First-principles data

DFT-r2SCAN run on Co₂MnV (P4/mmm, #123) finished: mean Bader basin volume V_Bader of V = 10.1 Å3, mean Bader basin volume V_Bader of Mn = 11.7 Å3, mean Bader basin volume V_Bader of Co = 12.9 Å3
DFT-r2SCAN run on AuCa₂Ge₂ (C2/m, #12) finished: Ca 3d PDOS at EF (states/eV/Ca atom) = 0.22, Au 5d PDOS at EF (states/eV/Au atom) = 0.091, Ge 4s PDOS at EF (states/eV/Ge atom) = 0.014, Ge 4p PDOS at EF (states/eV/Ge atom) = 0.38
DFT-r2SCAN run on W₃TiP₄ (Pm, #6) finished: stiffness coefficient c11 = 287 GPa, stiffness coefficient c12 = 91.2 GPa, stiffness coefficient c13 = 180 GPa, stiffness coefficient c22 = 262 GPa, stiffness coefficient c23 = 143 GPa, stiffness coefficient c33 = 394 GPa
DFT-r2SCAN run on MgZnGe (P4/nmm) finished: Zn 3d PDOS at EF (states/eV/Zn atom) = 0.013, Ge 4s PDOS at EF (states/eV/Ge atom) = 0.021, Ge 4p PDOS at EF (states/eV/Ge atom) = 0.36
r2SCAN+rVV10 run on N₈H₂₀P₄O₁₂ (P-1, #2) finished: bulk modulus K = 26 GPa
DFT-r2SCAN run on In2Ga6Sn (P-3m1) finished: color coordinate L* = 95, a* (CIELAB colour) = 0.00, CIE 1976 b* coordinate = 0.00, chroma (C*ab) = 0.00
DFT-r2SCAN run on Ba₃SiN₃H (Cmce, #64) finished: per-atom electron population of the occupied Ba(5p) states = 5.9, normalized first moment of the occupied Ba 5p projected density of states about the VBM = -12.52 eV, per-atom electron population of the occupied Si(3p) states = 1.2, normalized first moment of the occupied Si 3p projected density of states about the VBM = -4.15 eV, per-atom electron population of the occupied N(2p) states = 4.7, normalized first moment of the occupied N 2p projected density of states about the VBM = -1.75 eV
r2SCAN+rVV10 run on Bi₄Au₄Ca (I4/m, #87) finished: formation energy from the elements = -0.22 eV/atom
DFT-r2SCAN run on RuSrPF (P4/nmm, #129) finished: volume = 17.5 Å³/atom
r2SCAN+rVV10 run on ordered InTe₀.₇₅Se₀.₂₅ (Pmn2₁, #31) (remark: elastically unstable) finished: stiffness coefficient c11 = 44.9 GPa, stiffness coefficient c12 = 9.1 GPa, stiffness coefficient c13 = 2.4 GPa, stiffness coefficient c22 = 14.8 GPa, stiffness coefficient c23 = -2.3 GPa, stiffness coefficient c33 = 36.7 GPa
r2SCAN+rVV10 run on K₂CsBr₃ (P-3m1, #164) finished: electron effective mass = 0.40 m₀
r2SCAN+rVV10 run on GdKCl₄ (P-1, #2) finished: normalized first moment of the occupied Cl 3p projected density of states about the VBM = -1.23 eV